Calculated properties

formula & system & method & remark & ²⁹Si A-tensor principal component of least magnitude [MHz] & intermediate-magnitude principal value of the ²⁹Si hyperfine tensor [MHz] & ²⁹Si HF tensor principal value A_ii (largest in magnitude) [MHz] \\
\hline
4H-SiC & hydrogen interstitial defect paired with a vanadium-for-silicon substitution, 4H polytype, charge +1, spin 1/2, on the quasi-cubic site of Si, about C1 symmetry, nucleus: Si with 4 C at 1.85 to 1.95 Å and 1 V at 2.58 Å, 2.58 Å from the atom with the most spin & DFT-HSE06 & the isotropic part lacks core polarization & -13.5 & -14.5 & -15.6 \\